{"formula": "Sr₃MgRh₂O₉", "sg": "P-3m1, No. 164", "xc": "HSE06", "computed smallest direct band-gap energy Eg,dir [eV]": 0.88}